Calculated properties

According to r2SCAN meta-GGA, O_N at the (0001) I1 stacking fault in indium(III) nitride (InN) (P63mc) (net charge +1 e) (remark: not checked against measurements) has a dopant segregation energy at the site closest to the fault plane, taken from the side of the polar fault with the lower dopant energy, negative values meaning segregation is favored of 0.086 eV and a minimum segregation energy over sites near the planar fault, for the side of the polar fault on which the defect has the lower energy, negative if bound to the fault of 0.000 eV.
At the transition-state theory on rev-vdW-DF2//r2SCAN+rVV10 level, tricarbonyl(trimethylenemethane)ruthenium adsorbed on a full inhibitor layer of ethanol (bound by EtOH → C2H5O* + ½ H2; 5.4 per nm²), less one molecule per cell, on bare Co(0001) surface (1.47 nm² surface unit cell, gas-phase pressure of 10 Pa) (remark: not checked against measurements; the reference layer relaxed to a lower form; with estimated vibrations) shows a log10(θ) at adsorption-desorption equilibrium for the intact molecule, 250 °C, reactions ignored of -10.6.
According to HSE06 hybrid DFT, diffusion of interstitial Fe in β-gallium(III) oxide (C2/m) (path: the lowest for long-range travel along one line, charge +3) (remark: a rival form or path lies close; the supercell may bias an open shell's anisotropy; not checked against measurements) has a minimum eigenvalue of ΔPij = Pij(saddle) − ⟨Pij(ground state)⟩, averaged over orientations, P being the elastic dipole tensor (positive for expansion) of -4.7 eV, an intermediate principal component of the activation elastic dipole, saddle point minus orientation-averaged ground state (positive if it expands the crystal) of -2.8 eV and a max. principal value of the migration dipole tensor, transition state minus orientational average of the ground state (> 0 for expansion) of 2.7 eV.
At the B2GP-PLYP-D3(BJ)//ωB97X-D3(BJ) level, the gas-phase ion-pair formation e⁻ + Ir(EtCp)(C2H4)2 → Ir(EtCp)(C2H4)⁻ + C2H4⁺ + e⁻ (remark: not checked against measurements) shows a thermochemical onset at 0 K of 11.70 eV.
At the scalar-relativistic r2SCAN level, an isolated neutral Sr–Cs atom pair (pair energy minus the sum of the isolated-atom energies, lowest state found) (remark: not checked against measurements) shows a V(r = 0.8 Å) of 626.1 eV, a V(r = 0.9 Å) of 405.1 eV, a V(r = 1 Å) of 275.2 eV, a V(r = 1.1 Å) of 192.6 eV, a V(r = 1.2 Å) of 137.1 eV and a V(r = 1.3 Å) of 98.25 eV.
At the PBE0-D3(BJ)//ωB97X-D3(BJ) level, H⁺ fragment ion production via e⁻ + TaH2F2 → TaHF2 + H⁺ + 2e⁻ in the gas phase (remark: not checked against measurements; a ground state's spin is unsure) shows a thermochemical onset at 0 K of 16.57 eV.
At the HSE06+rVV10 on r2SCAN+rVV10 geometries level, one antimony atom on free-standing graphene with a six-atom hole (one ring) whose 6 rim atoms each carry one fluorine atom (remark: the same calculation in r2SCAN+rVV10 missed its lab check; a lower state that displaces an atom of the sheet isn't counted; a site away from the opening is lower) shows a binding energy at the most stable site, relative to the free atom (positive = bound) of 0.12 eV and an energy of the lowest-energy site referenced to the adatom on the pristine sheet of 0.07 eV.
According to harmonic transition-state theory on rev-vdW-DF2, the surface reaction SiH2Cl_ads → SiH2_ads + Cl_ads on single-crystal W(110) (remark: this method missed its lab check on barriers) has a log10 kf(200 °C) in s⁻¹ of 9.6, a log10 kf(300 °C) in s⁻¹ of 10.2, a log10 kf(400 °C) in s⁻¹ of 10.6 and a log₁₀(k_−1/s⁻¹), reverse step, per site with θ = 1 for each reacting adsorbate, T = 300 °C of 2.8.
At the TASK level, an O vacancy near the interface of SiO2 on Si(001) under 1.5% biaxial compression (0.3 Å into Si from interface 1, 2-fold Si-coordinated site) (remark: one site in one model; shallow levels aren't counted) shows a most stable charge state over the full Si bandgap of 0.00 e.
At the PBE0-D3(BJ) level, the gas-phase reaction AlH2(iPr) → AlH2 + iPr shows a r(Al-C), leaving ligand, reactant geometry of 1.967 angstrom, a total Wiberg-Mayer bond order to the leaving ligand of 0.82, a k_rel (relaxed force constant) of the bond undergoing dissociation of 213 N/m, a q_Bader(leaving ligand) in the reactant of -0.74 e and an electronic dissociation energy with fragments kept at their geometries in the reactant of 333 kJ mol⁻¹.
At the B2GP-PLYP-D3(BJ)//ωB97X-D3(BJ) level, the gas-phase dissociative ionization e⁻ + RhCp(NCMe) → Rh(NCMe) + Cp⁺ + 2 e⁻ (NCMe: acetonitrile) (remark: not checked against measurements) shows a thermochemical onset at 0 K of 11.37 eV.
At the r2SCAN meta-GGA level, an O atom (bonded to 2 In and 1 Zn; 3.07 Å from the defect) at an O vacancy holding one H (charge -1; as H on metal; the missing O was bonded to 4 In; nearest metals Ga at 1.7 Å, In at 1.7 Å, In at 1.8 Å, In at 3.2 Å and Zn at 3.6 Å) in In-Ga-Zn oxide (amorphous, 4:1:1 metal atomic ratio) (remark: such values missed their lab check; a learned potential made the glass; it may ionize in a larger cell; metals trap two of the electrons, and in HSE06 such forms are almost never as stable as charge +1) shows a nuclear quadrupole coupling constant C_Q of ¹⁷O of 4.85 MHz and an asymmetry ηQ of the quadrupole coupling tensor of 0.32.
At the ωB97M-V//ωB97X-D3(BJ) level, formation of the Br⁺ fragment ion from gaseous SiH2FBr⁺ by neutral loss of SiH2F (remark: not checked against measurements) shows a ΔE_diss(0 K) of 5.06 eV.
At the PBEsol ΔSCF on r2SCAN geometries level, the N(i)–P(Si) center in 4H-silicon carbide (4H polytype, charge 0, on the Si site with 4 C at 1.89 to 1.90 Å, atom: C with 1 N at 1.42 Å and 3 Si at 1.84 to 1.85 Å, 1.4 Å from the defect) (remark: such values missed their lab check) shows a C 1s core-level shift relative to the same site in the perfect crystal of 0.37 eV and a ΔEB(C 1s) relative to the perfect-crystal C site average of 0.39 eV.
According to r2SCAN+rVV10, the reaction N-AlMe2* + NH2 → N-AlMe(CH2)* + NH3 (hydrogen abstraction by a radical; following N-H* + AlMe3 → N-AlMe2* + CH4; the grafted Al is bonded to one N and one NH2 of the surface) on AlN(10-10) surface with one NH2 bonded to each topmost Al atom and one H to each topmost N atom (periodic cell with a 0.93 nm² cross section) has a zero-point correction to the barrier height measured from the adsorbed reactants of -0.05 eV, a zero-point energy correction to the transition-state energy relative to the separated reactants of -0.01 eV and a ΔZPE (separated reactants → separated products) of 0.06 eV.
According to PBEsol + Landauer transport, B at the Σ13 (431) symmetric tilt boundary with a [-111] tilt axis in bcc molybdenum (solute in interstitial positions, 3.95 per nm² of boundary area) (remark: the same calculation in r2SCAN missed its lab check on pure metals' clean boundaries; the solute changed the boundary's structure; may not be converged) has a segregation-induced change in GB specific resistance of -0.021 fΩ m², a specific resistance of 0.750 fΩ m², a mean electron reflection probability of 47.9 % and a Landauer conductance divided by cross-sectional area of 0.6384 ×10¹⁵ S/m².
At the r2SCAN meta-GGA level, an In atom (bonded to 5 O; to 4 O without the defect; 3.94 Å from the defect) at an O vacancy holding one H (charge -1; as H on metal; the missing O was bonded to 1 In and 2 Zn; nearest metals In at 1.7 Å, Zn at 1.8 Å, Zn at 1.9 Å, Zn at 2.5 Å and Zn at 3.2 Å) in InGaZnO4 in a low-density amorphous state at 5.24 g/cm³ (remark: such values missed their lab check, which had only other elements; a learned potential made the glass; metals trap two of the electrons, and in HSE06 such forms are almost never as stable as charge +1; the sign means little, as η is near 1) shows a quadrupole coupling constant C_Q of ¹¹⁵In of -191 MHz and an asymmetry ηQ of the quadrupole coupling tensor of 0.91.
At the DFT (PBEsol) level, wurtzite GaN alloyed with In at 33.3% of the cation sites (film orientation (0001), 0% biaxial strain, Ga32In16N48 simulation cell, one quasi-random structure) (remark: not checked against measurements) shows an electromechanical coupling coefficient k_t² of 2.3 %.
At the r2SCAN meta-GGA level, arsenic replacing nitrogen at the prismatic stacking fault on the (11-20) plane in gallium(III) nitride (GaN) (P63mc) (1/2[1-101] translation, in the 0 charge state) shows a net atomic charge of As from Bader analysis, site nearest the fault plane of -1.05 e, a distance between arsenic and its closest atom, for As on the site nearest the fault plane of 2.25 angstrom, a Bader charge of As far from the fault of -1.03 e, an As nearest-neighbour distance far from the fault plane of 2.255 angstrom and a relaxation volume Ω_rel in the bulk-like region distant from the fault of 17.3 Å3.
At the DFT (PBEsol) level, monoclinic (P21/c) HfO2 with Ba on 3.12% of the cation sites and compensating vacancies on 1.56% of the O sites (clamped to the polar phase's (001) plane at 0% biaxial strain, in its own lowest orientation, one quasi-random Hf31BaO63 cell) (remark: not checked against measurements) shows an average low-frequency dielectric constant at constant strain of 18.6, a zero-frequency out-of-plane permittivity, strain-clamped, with the long axis along the film normal and an in-plane twofold axis of 15.8, a direction-averaged optical permittivity of 4.97, a lowest principal low-frequency permittivity at constant strain, electronic plus ionic of 15.4, a middle principal static relative permittivity at fixed strain of 20.1 and a largest principal static dielectric constant at fixed strain of 20.2.
At the r2SCAN-D4//PBE0-D3(BJ) level, the gas-phase reaction [InMe2Cl]2 → 2 InMe2Cl shows a dissociation enthalpy ΔH at 298 K of 136.4 kJ mol⁻¹.
At the ωB97M-V//ωB97X-D3(BJ) level, the F-loss channel forming LaO⁻ in DEA to gaseous LaOF (remark: not checked against measurements) shows a thermochemical onset at 0 K of 5.23 eV.
According to PBE0-D3(BJ)/SMD//B3LYP-D4, the Si–O bond-breaking reaction of H3PO4 with the titanium silicate cluster Si(OH)3-OTi(OH)3 in water (3 additional explicit water molecules, 1 M etchant, associative mechanism) (remark: this method missed its lab check; the change with temperature is unreliable; a lower path may exist; the metal has fewer neighbors than in many solids, so may react far more easily than its film; the metal may hold too few waters; forms with a further bridge, which can be much lower, were left out) has a per-bond log10 TST rate (rate in s⁻¹) for 1 M etchant at T = 80 °C of 0.7 and a per-bond log10 TST rate (rate in s⁻¹) for 1 M etchant at T = 160 °C of 0.7.
At the rev-vdW-DF2 level, *SiICH3 → *SiCH3 + *I on NbSi2(10-12) (Si-terminated) (remark: not checked against measurements) shows a reaction energy for separately adsorbed reactants and products of -0.98 eV.